Q: What does PBEsol give for interstitial F in diamond-cubic Ge (Fd-3m) (charge -1) (remark: the host's gap nearly or wholly closes in this functional)?
A: The F self-force constant (same in all directions) is 2.5 eV/Å².

Task: estimate the B3LYP-D4/C-PCM result for the second transition state in the aqueous cleavage of the Ge-Ge bond of GeH(GeH3)2-GeH3 (a cluster model of germanium) by OH⁻ (3 further explicit waters, etchant at 1 mol/L, direct path with no adduct; at this point: H transfer).
Answer: internuclear distance of the scissile Ge–Ge bond to the leaving group 4.162 Å and unsigned wavenumber of the imaginary mode 1312 cm⁻¹

Q: What does r2SCAN give for a Ni substitutional in silicon (Si) (spin-polarized, total moment 1 μB at charge state -1 and 2 μB at charge state -2) (remark: the spin is unsure; one charge would lose its carrier to a band; such values missed their lab check)?
A: The lattice relaxation energy in charge state -1, starting from the relaxed structure of charge state -2 is 0.10 eV, the dimensionless Huang–Rhys coupling constant S for the defect relaxing in charge state -1 from its charge -2 geometry is 4.7, the 1D effective phonon energy ħΩ, charge -1, -1/-2 CCD is 21 meV, the lattice relaxation energy in charge state -2, starting from the relaxed structure of charge state -1 is 0.10 eV, the dimensionless Huang–Rhys coupling constant S for the defect relaxing in charge state -2 from its charge -1 geometry is 4.9 and the 1D effective phonon energy ħΩ, charge -2, -1/-2 CCD is 21 meV.

Q: What does PBEsol + Boltzmann transport with a constant mean free path give for V2CAs MAX phase (structure optimized with r2SCAN) (remark: not checked against measurements)?
A: The transverse ordinary magnetoresistance Δρ/ρ_0 (three-axis mean, B × mean free path = 100 T·nm) is 0.80 %, the transverse ordinary magnetoresistance Δρ/ρ_0 (three-axis mean, B × mean free path = 1000 T·nm) is 26 %, the orbital Δρ_∥/ρ_0 averaged over three axes at Bℓ = 100 T·nm is 0.42 % and the orbital Δρ_∥/ρ_0 averaged over three axes at Bℓ = 1000 T·nm is 12 %.

Task: estimate the RPBE//r²SCAN+rVV10 result for monolayer MoS2 with 2.9 × 10¹⁴ cm⁻² of adsorbed oxygen (1.40 nm² supercell) (remark: this coverage is unstable against its neighbours, or a lower structure was missed).
Answer: shift of the vacuum level from the unmodified surface, relative to the potential deep in the slab 1.00 eV

Task: estimate the r²SCAN+rVV10 with PBEsol's Born charges and ε∞ result for the 8-formula-unit SrZrO3 perovskite supercell with 2 Ca substituted for Sr (single SQS cell clamped at its stress-free shape and volume, P21/m space group, pseudocubic setting with a ≤ b ≤ c, one domain, T = 0 K) (remark: this method missed its lab check).
Answer: directionally averaged static relative permittivity ε_r 34.9, static k-value in the a direction 38.8, total (electronic + ionic) dielectric constant along b 35.5 and total (ionic + electronic) dielectric constant in the c direction 30.3

Task: estimate the PBEsol result for RuAl (CsCl prototype), Σ5 (210)[001] symmetric tilt grain boundary, interstitial O (1 solute atom per 1.19 nm²) (remark: not checked against measurements).
Answer: lowest segregation energy relative to an interstitial site in bulk RuAl (negative = favored) -0.86 eV

Q: What does r2SCAN give for substitutional O_N in the a-HfO2-based stack between TiN(001) electrodes, O excess 5.2 nm⁻² (located in the electrode at a distance of 4.3 Å from interface #1, CN = 6 (Ti), areal concentration 8.6×10¹³ cm⁻²) (remark: one site in one model; not checked against measurements)?
A: The defect formation energy at the electrode Fermi level, referenced to O2 and N2 molecules is -1.61 eV.

Q: What does ωB97M-V/SMD//B3LYP-D4 give for OH⁻-induced Si–O scission of Si(NHSiH3)(OSiH3)(OH)-OSiH3 (SiON cluster model) in water (microsolvated by 3 extra waters, 1 mol/L etchant, associative route) (remark: this method missed its lab check)?
A: The gas-phase electronic component of the free-energy barrier at 25 °C is 14.4 kJ/mol, the continuum solvation term of the activation Gibbs energy ΔG‡ at 25 °C is 26.3 kJ/mol, the zero-point component ΔE_ZPE of the Gibbs activation energy at 25 °C is -2.1 kJ/mol, the thermal enthalpy correction to ΔG‡ (excluding ZPE) at 25 °C is -3.7 kJ/mol and the −TΔS contribution to ΔG‡ at 25 °C is 10.5 kJ/mol.

Task: estimate the r²SCAN ΔSCF on HSE06 geometries result for an Al atom (bonded to 4 O at 1.73 to 1.84 Å; 3.1 Å from the defect's centre; 2.9 Å into the amorphous Al2O3 from the interface) at interstitial H (charge -1; 2.2 Å into the amorphous Al2O3 from the interface) in a stack of amorphous SiO2 capped with amorphous Al2O3 (remark: atoms' shifts narrowly missed their lab check; one small model of the interface; includes a wider rearrangement of the stack; the frozen core made Al's shifts 12% off in test molecules).
Answer: Al 2p chemical shift from the average binding energy in the bulk-like region of the amorphous Al2O3 in the absence of the defect 0.16 eV

Q: What does ωB97M-V//PBE0-D3(BJ) give for the gas-phase reaction POF3 → PF2O + F (remark: not checked against measurements)?
A: The reaction enthalpy at 298 K is 588.6 kJ/mol.

Q: What does HSE06-D3(BJ)//r²SCAN+rVV10 with a ωB97M-V cluster correction give for the reaction O-Sn(NMe2)3* + H → O-Sn(NMe2)2* + HNMe2 (ligand's removal by a hydrogen atom; following O-H* + Sn(NMe2)4 → O-Sn(NMe2)3* + HNMe2; the grafted Sn is bonded to one O of the surface) on α-cristobalite SiO2(101) surface with a single-silanol density of 4.9 nm⁻² (1.63 nm² supercell) (remark: not checked against measurements; the surface has already gained unpaired spins)?
A: The adsorption energy before reaction (negative if bound) is -0.81 eV.

Q: What does PBEsol give for wz-AlN:Ca,Si with 16.7% Ca and 16.7% Si as percentages of all cation sites ((0001) epitaxial film, 0% biaxial strain, alloy modeled by one Al32Ca8Si8N48 SQS) (remark: the same calculation in r2SCAN+rVV10 missed its lab check)?
A: The electromechanical coupling coefficient k_t² is 4.8 %.

Q: What does PBEsol ΔSCF on r²SCAN geometries give for C incorporated on the O sublattice in magnesium oxide (MgO) (charge +4, atom: O with 1 C at 1.47 Å and 6 Mg at 2.15 to 2.46 Å, 1.5 Å from the defect) (remark: such values missed their lab check)?
A: The E_B(O 1s) − E_B(O 1s, perfect crystal) is 3.66 eV.

Q: What does HSE06-D3(BJ)//r²SCAN+rVV10 give for the reaction Zr* + 4 F* + 3 SiBr4(g) → Zr vacancy + ZrFBr3(g) + 3 SiFBr3(g) at a top Zr atom (originally bonded to 6 F) on β-ZrF4(-111) (1.80 nm² cell) (remark: r2SCAN+rVV10 missed its lab check on which materials etch)?
A: The energy of the overall reaction per atom removed is 1.54 eV.

Task: estimate the r2SCAN result for W incorporated on the In sublattice paired with Li incorporated on the Zn sublattice in IGZO (InGaZnO4) (No. 10) (cation-ordered structure, lowest-energy configuration for each charge state) (remark: the supercell may bias an open shell's anisotropy; not checked against measurements).
Answer: lowest principal elastic dipole moment at charge +1 and E_F = E_v (positive sign: defect expands the lattice) -7.5 eV, middle of the three eigenvalues of the elastic dipole P, charge state q = +1, Fermi level pinned at the VBM, P > 0 for expansion -3.8 eV and highest principal component of the elastic dipole tensor, P_max (charge state +1, Fermi level at the valence band maximum, positive for expansion of the host) 0.6 eV

Task: estimate the LAK on r²SCAN geometries result for an O atom (neighbours Zn at 1.88 Å (which has 3 O), Zn at 2.05 Å (4 O), Zn at 2.06 Å (4 O), In at 2.19 Å (6 O); 3.36 Å from the defect) at an O vacancy holding one H (charge +1; as H on metal; the missing O was bonded to 1 In and 3 Zn; nearest metals Zn at 1.9 Å, Zn at 1.9 Å, Zn at 2.5 Å, In at 2.7 Å and In at 3.3 Å) in amorphous InZnO_x (In/Zn = 1/3) (remark: such values missed their lab check; a learned potential made the glass; the structure isn't a minimum in HSE06).
Answer: ¹⁷O quadrupole coupling constant (C_Q) -2.53 MHz and asymmetry η_Q of the quadrupole coupling tensor 0.62

Q: What does r²SCAN-D4//ωB97X-D3(BJ) give for the gas-phase dissociative ionization e⁻ + NbMe → Nb + CH3⁺ + 2 e⁻ (remark: not checked against measurements)?
A: The thermochemical threshold at 0 K is 12.52 eV.

Task: estimate the HSE06 on r²SCAN geometries result for an O atom (bonded to 4 In; 3.85 Å from the defect) at interstitial H (charge -1; as a hydroxyl; nearest metals In at 2.6 Å, In at 2.6 Å, In at 3.2 Å, Ga at 3.2 Å and In at 3.3 Å) in amorphous InGaO_x (In/Ga = 3/1) (remark: such values missed their lab check; a learned potential made the glass; it may ionize in a larger cell; metals trap two of the electrons, and in HSE06 such forms are almost never as stable as charge +1).
Answer: ¹⁷O quadrupole coupling constant (C_Q) 2.41 MHz

Q: What does r2SCAN give for an O atom (bonded to 1 In and 3 Zn; 2.72 Å from the defect) at an O vacancy (charge 0; the missing O was bonded to 2 In and 2 Zn; nearest metals Zn at 1.6 Å, In at 1.7 Å, In at 2.4 Å, Zn at 2.4 Å and Zn at 3.7 Å) in amorphous phase of In-Ga-Zn-O with 2:1:3 cation stoichiometry (remark: such values missed their lab check; a learned potential made the glass)?
A: The ¹⁷O quadrupole coupling constant (C_Q) is -2.27 MHz and the asymmetry η_Q of the quadrupole coupling tensor is 0.73.

Q: What does ωB97M-V//ωB97X-D3(BJ) give for the gas-phase reaction of Te(OH) with a free electron to produce Te and the OH⁻ anion (remark: not checked against measurements)?
A: The thermochemical threshold at 0 K is 0.90 eV.

Q: What does r²SCAN-D4//ωB97X-D3(BJ) give for gaseous ZnEtCl (name: chloro(ethyl)zinc) (remark: not checked against measurements)?
A: The adiabatic ionization energy (AIE) is 9.35 eV, the adiabatic EA is 0.29 eV and the vertical electron detachment energy of the anion is 1.31 eV.

Q: What does scalar-relativistic r²SCAN give for the isolated neutral Pd–Hf diatomic system (different orbitals for different spins, lowest state found) (remark: spin-contaminated, so the true ground state's may differ)?
A: The N↑ − N↓ at 0.4 Å separation is 0.00.

Task: estimate the r²SCAN on r²SCAN+rVV10 geometries result for a free-standing (100) film of 6 cation layers cut from polar orthorhombic (Pca21) Hf0.5Zr0.5O2 (polar axis c, Hf and Zr in alternate planes, 1×2 cell, bare, doped with 1 Ti for Hf per 51 Å² cell, dopants in the middle layers) (remark: not checked against measurements; the doped film is only metastable).
Answer: dopant formation energy with rutile TiO2 as source and monoclinic HfO2 as sink -0.025 eV per Ti